Simulation summary

tetragonal TiNi<sub>4</sub> (I4/m, No. 87), (1 1 0) surface plane, film 15.9 angstroms in thickness / HSE12s / E<sub>vac</sub> − E<sub>F</sub> 4.02 eV
Mo2TaNbAs6 (Cm) / MACE-MPA-0 (machine-learned potential) / transverse wave speed c<sub>T</sub> in a polycrystalline solid 2.930 km/s / θ<sub>D</sub> from the mean sound velocity 368.0 K
monoclinic Li<sub>2</sub>MnZrSe<sub>4</sub> (P2/m, No. 10), neutral vacant Mn site (Va<sub>Mn</sub>), 32 atoms per supercell, pure elements as reference / DFT-r2SCAN (remark: not the ground state) / defect formation energy 2.36 eV
tetragonal TaVMoRu (P4mm, No. 99), neutral vacant vanadium site (Va<sub>V</sub>), 32-atom simulation cell / r²SCAN+SOC / DOS within ~0.4 eV of E<sub>F</sub> 0.591 states/eV per atom
monoclinic ordered HgSe<sub>0.25</sub>S<sub>0.75</sub> (Cm, No. 8) / DFT-PBEsol / bulk modulus K 57 GPa
tetragonal Mg<sub>2</sub>CdZn<sub>2</sub>O<sub>5</sub> (I-4m2, No. 119), Au incorporated on the Mg sublattice (Au<sub>Mg</sub>), 1/10 substitution / BEEF-vdW (remark: doubtful: it includes the strain energy of another functional's geometry) / energy of substitution 6.74 eV
trigonal Hf<sub>3</sub>ZrSe<sub>7</sub>Te (P3m1, No. 156) / mBEEF / DOS within ~0.4 eV of E<sub>F</sub> 0.163 states/eV per atom
triclinic Sr<sub>2</sub>GeAsSb (P-1, No. 2), (0 1 0) surface plane, film 14.0 angstroms in thickness / r²SCAN+D3(BJ)-ATM / DOS within ~0.2 eV of E<sub>F</sub> 0.093 states/eV per atom
orthorhombic BaCoGa<sub>4</sub> (Pmma, No. 51), Cu incorporated on the Co sublattice (Cu<sub>Co</sub>), 1/4 substitution / DFT (LDA) (remark: doubtful: it includes the strain energy of another functional's geometry) / energy of substitution 0.58 eV
rhombohedral LaB<sub>2</sub>C (R-3m, No. 166) / SOGGA / ΔH<sub>f</sub> -0.43 eV per atom
chalcopyrite cadmium silicon phosphide, Mn incorporated on the Si sublattice (Mn<sub>Si</sub>), 1/10 substitution / DFT (LDA) / cell spin magnetic moment 3 Bohr magnetons / max. atomic spin moment m<sub>s</sub> 3.339 Bohr magnetons
trigonal CaMg<sub>5</sub>As<sub>4</sub> (P-3m1, No. 164), (11-20) surface plane, film 8.6 angstroms in thickness / PET-OMAD-S (machine-learned potential) / γ<sub>surf</sub> 0.81 J m-2
orthorhombic MoCoNi<sub>2</sub>Si<sub>5</sub> (Imm2, No. 44), (0 1 0) surface plane, film 5.7 angstroms in thickness / r²SCAN+rVV10 (remark: doubtful: it includes the strain energy of another functional's geometry) / γ<sub>surf</sub> 2.00 J m-2
scheelite-type zirconium germanate, La incorporated on the Zr sublattice (La<sub>Zr</sub>), 1/4 substitution / DFT-r2SCAN / cell spin magnetic moment 1 Bohr magnetons / max. atomic spin moment m<sub>s</sub> 0.238 Bohr magnetons
rhombohedral RhCu<sub>5</sub> (R32, No. 155), (10-10) surface plane, film 3.8 angstroms in thickness / DFT-HSE06 / calculated band gap E<sub>g</sub> 0.00 eV
Y2Pd2Al (P4/mbm), (101) surface, 11.7 Å film / r²SCAN+SOC / DOS within ~0.2 eV of E<sub>F</sub> 0.614 states/eV per atom
Ge3SeTe2 (P3m1), (11-20) surface, 4.1 Å film / DFT-HSE06 / electron affinity (EA) 3.88 eV
trigonal Pb<sub>6</sub>S<sub>5</sub>Se (P-3m1, No. 164) / DFT-HSE06 / calculated widest gap in the density of states around E<sub>F</sub> 0.857 eV / calculated E<sub>gap</sub> (HOMO-LUMO) 0.857 eV
tetragonal TiMoCo<sub>6</sub> (P4/mmm, No. 123), Fe incorporated on the Co sublattice (Fe<sub>Co</sub>) (next to 8 Co, 2 Mo and 2 Ti), 1/24 substitution / DFT-PBEsol / energy of substitution 0.22 eV
In4AlN2As3 (Cm), Cd substituting for In (next to 4 As), 1 in 12 / DFT-r2SCAN / DOS within ~0.4 eV of E<sub>F</sub> 0.129 states/eV per atom
VSiO3 (C2/c), (001) surface, 5.0 Å film / DFT-r2SCAN (remark: not the ground state) / max. atomic spin moment m<sub>s</sub> 2.007 Bohr magnetons
orthorhombic LaFeSi<sub>2</sub> (Cmcm, No. 63), (0 0 1) surface plane, film 4.0 angstroms in thickness / DFT-HSE06 / DOS within ~0.2 eV of E<sub>F</sub> 0.307 states/eV per atom / spin polarization P close to the Fermi level 4.45 % / max. atomic spin moment m<sub>s</sub> 2.735 Bohr magnetons
trigonal CsInBiH (P3m1, No. 156), (11-20) surface plane, film 4.8 angstroms in thickness / DFT-HSE06 / VBM depth below vacuum 3.98 eV
ordered HfS<sub>1.6</sub>Se<sub>0.4</sub>, neutral vacant Se site (Va<sub>Se</sub>) in a sheet, 30 atoms per supercell, pure elements as reference / r²SCAN+D3(BJ) (remark: doubtful: it includes the strain energy of another functional's geometry) / defect formation energy 3.95 eV
trigonal Pt<sub>5</sub>S<sub>3</sub>Se<sub>6</sub>Te (P3m1, No. 156), neutral Li at an interstitial site (Li<sub>i</sub>), 45 atoms per supercell, pure elements as reference / DFT-r2SCAN (remark: doubtful: it includes the strain energy of another functional's geometry) / defect formation energy -1.26 eV
rhombohedral PtNiF<sub>2</sub> (R-3m, No. 166), neutral Pt antisite on the Ni site (Pt<sub>Ni</sub>), 36-atom simulation cell / DFT (LDA) / DOS within ~0.4 eV of E<sub>F</sub> 0.979 states/eV per atom / spin polarization P close to the Fermi level -18.92 % / cell spin magnetic moment 14.7 Bohr magnetons / max. atomic spin moment m<sub>s</sub> 1.577 Bohr magnetons
triclinic Y<sub>6</sub>GeP<sub>2</sub>Se<sub>3</sub> (P-1, No. 2) / DFT-PBEsol (remark: doubtful: it relaxed to a cell whose proportions differ from the given one's by over 8%) / DOS within ~0.4 eV of E<sub>F</sub> 0.283 states/eV per atom
monoclinic Au<sub>5</sub>Ag<sub>2</sub>Zn<sub>5</sub> (C2/m, No. 12), Cd incorporated on the Au sublattice (Cd<sub>Au</sub>) (next to 4 Ag, 2 Au and 6 Zn), 1/15 substitution / DFT-PBEsol / DOS within ~0.4 eV of E<sub>F</sub> 0.271 states/eV per atom
orthorhombic Zr<sub>2</sub>TiN (Immm, No. 71) / DFT-PBEsol / calculated band gap E<sub>g</sub> 0.00 eV
A15 trichromium silicide, Ag incorporated on the Cr sublattice (Ag<sub>Cr</sub>), 1/24 substitution / rev-vdW-DF2 / DOS within ~0.4 eV of E<sub>F</sub> 0.780 states/eV per atom
Ruddlesden-Popper Sr<sub>3</sub>Fe<sub>2</sub>O<sub>7</sub>, N incorporated on the O sublattice (N<sub>O</sub>) (site 1 of 3), 1/28 substitution / BEEF-vdW / DOS within ~0.4 eV of E<sub>F</sub> 0.296 states/eV per atom / spin polarization P close to the Fermi level -34.15 % / cell spin magnetic moment 26.35 Bohr magnetons / max. atomic spin moment m<sub>s</sub> 2.780 Bohr magnetons
Mg3Ni2Ga (Fd-3m), Ge substituting for Ga, 1 in 4 / vdW-DF3-opt2 / DOS within ~0.4 eV of E<sub>F</sub> 0.442 states/eV per atom